Simulation summary

* free-standing (001) slab of polar orthorhombic (Pca21) HfO₂ with 6 cation layers, polar axis [001], 1×2 slab with 2 OH⁻ added to the positively poled face and 2 H⁺ to the negatively poled face, 2 Hf replaced by La and 1 O removed per 52 Å² cell, La in the outermost cation layer of the negatively poled face: one-shot HSE06 on r2SCAN+rVV10 orbitals and geometries (remark: not checked against measurements; includes a lasting rearrangement of the host) dopant solution energy (source: hexagonal La₂O₃, sink: monoclinic HfO₂) -0.887 eV per La
* free-standing (100) slab of polar orthorhombic (Pca21) ZrO₂ with 6 cation layers, polar axis c, 1×2 cell, bare, doped with 1 La for Zr and 1 interstitial H per 51 Å² cell, dopants in the outermost cation layer: r2SCAN on r2SCAN+rVV10 geometries (remark: not checked against measurements; the doped film is only metastable) E_sol vs. La₂O₃ (hexagonal, consumed), H₂O (consumed) and ZrO₂ (monoclinic, released) -1.793 eV per La, dopant-induced shift in the vacuum-level step ΔE_vac (dopant side minus far side) -0.90 eV
* free-standing (100) slab of polar orthorhombic (Pca21) Hf₀.₅Zr₀.₅O₂ with 6 cation layers, polar axis c, Hf and Zr in alternate planes, 1×2 cell, bare, doped with 2 La for Hf and 1 O vacancy per 51 Å² cell, dopants in the middle layers: one-shot HSE06 on r2SCAN+rVV10 orbitals and geometries (remark: not checked against measurements; the doped film is only metastable) dopant solution energy (source: hexagonal La₂O₃, sink: monoclinic HfO₂) 0.798 eV per La